First-principles data

Calculations on Al<sub>7</sub>P<sub>3</sub>As<sub>4</sub> in R3m, rhombohedral with PBEsol yield a hole eff. mass (directional harmonic avg.) of 0.350 m_0, an arithmetic mean of the Voigt and Reuss shear moduli of 42.05 GPa, a modulus of elasticity (Hill average) of 107.0 GPa, a C<sub>11</sub> of 142.4 GPa and a C<sub>12</sub> of 50.40 GPa.

Calculations on ZnTiPt<sub>6</sub> in P4/mmm, tetragonal with r2SCAN yield a ΔE<sub>f</sub> of -0.7 eV per atom.

Calculations on BaLaPd2P2 in C2/m with HISS yield a computed bandgap energy of 0.0 eV.

With vdW-DF2, we obtain for HgZn3O4 in P-4m2 a ΔE<sub>f</sub> of -1.3 eV per atom.

With PBEsol, we obtain for AuIrTe<sub>2</sub> in R-3m, rhombohedral (remark: doubtful: two programs disagree under PBEsol) a ΔE<sub>f</sub> of 0.0 eV per atom.

With HSE06, we obtain for GaSiS in R-3m a computed E<sub>g</sub> (direct) of 1.753 eV.

Calculations on BaSrPdAl in R3m, rhombohedral with PBEsol yield a C<sub>13</sub> of 11.37 GPa, a C<sub>33</sub> of 20.79 GPa, a C<sub>44</sub> of 5.06 GPa, a direction-averaged Drude plasma frequency of 3.272 eV, a basal-plane Drude plasma energy ħω_p of 3.529 eV and a bare c-axis plasma frequency ω<sub>p</sub>,c of 2.687 eV.

Calculations on Fe<sub>5</sub>Al<sub>4</sub>Si in P4/mmm, tetragonal (+1.5% (110) biaxial strain) with HSE06 (remark: doubtful: the cell isn't fully relaxed) yield a mean atomic volume of 12 Å³/atom.